| Crystal | Case | Theory | Intensity-weighted centroid of the harmonic frequencies [cm-1] |
|---|---|---|---|
| Cl/Si(100)-(2×1) at 1 ML coverage (one Cl on each dimerized Si) | band of the Si-Cl stretch of Cl bonded to Si (mixed with the motion of the slab's own bonds; the lower in wavenumber of 2 such; 7 modes per cell), slab model with a cell area of 1.2 nm² | rev-vdW-DF2 | 528 |